An O atom (bonded to 2 In and 2 Zn; 3.81 Å from the defect) at an O vacancy (charge +2; the missing O was bonded to 2 Ga and 1 Zn; nearest metals Ga at 1.8 Å, Zn at 2.0 Å, Ga at 2.1 Å, Ga at 3.3 Å and Ga at 3.7 Å) in InGaZnO4 in a low-density amorphous state at 5.53 g/cm³ was studied in r²SCAN (remark: such values missed their lab check; a learned potential made the glass), where its NQCC C_Q for ¹⁷O equals -1.74 MHz and its η (EFG) equals 0.86.